Simulation summary

When Sr2SnS3 [C2/c] is calculated with PBEsol+D3 (remark: doubtful), the mean electron mass is 0.64 electron masses.
When SrPd3Cu2 [P6/mmm] is calculated with hybrid DFT (HSE06), the density of states within about 0.2 eV of the Fermi level is 0.226 states/eV per atom.
When VPd7 [I4/mmm] ((110) in-plane biaxial strain of +1%) is calculated with GFN1-xTB (tight binding), the volume is 15.0 Å³ per atom.
When NaCaAs [F-43m] is calculated with DFT (r2SCAN), the energy of formation is -1.05 eV per atom.